Computed values

HfGeW2Si2 (Amm2); RPA@r²SCAN; formation energy per atom: 0.12 eV atom⁻¹
Mo2IrAg2Pt3 (Pmm2); PET-OMat-S (machine-learned potential); mean atomic volume: 15.7 Å³/atom